Task: estimate the r2SCAN meta-GGA result for NaHg2GaTe4 (sodium mercury gallium telluride) (I-42m) (using the AgHg2GaTe4 cell parameters).
Answer: computed band gap 0.71 eV

Task: estimate the r2SCAN meta-GGA result for wurtzite CdO (P63mc) (+2% uniaxial strain along [1-100], other dimensions held).
Answer: computed band gap 0.15 eV
Experimentally, unstrained CdO (rocksalt, Fm-3m) has a band gap of 0.84 eV (300 K, indirect).

Q: What does r2SCAN+D3(BJ) give for RbKMgH4 (rubidium potassium magnesium hydride) (I4mm) (under 10 GPa)?
A: The computed band gap is 4.33 eV.

Task: estimate the sX-LDA result for BeZn5S3Te3 (P3m1).
Answer: computed band gap 0.98 eV

Task: estimate the HSE06 hybrid DFT result for ZrTaAlC (zirconium tantalum aluminum carbide) (P6_3mc) (using the TiTaAlC cell parameters).
Answer: computed band gap 0.00 eV

Q: What does HSE06 hybrid DFT give for L21 HfPd2Sn ((001)-plane biaxial strain: +1.6%, cell clamped out of plane)?
A: The computed band gap is 0.00 eV.

Task: estimate the DD-RSH-CAM result for CaWO4 (calcium tungstate) (P2/c) (-0.8% equibiaxial strain in (100)).
Answer: computed band gap 6.48 eV

Q: What does HSE06 hybrid DFT give for intermetallic ScTiNbAu (P4mm)?
A: The computed band gap is 0.00 eV.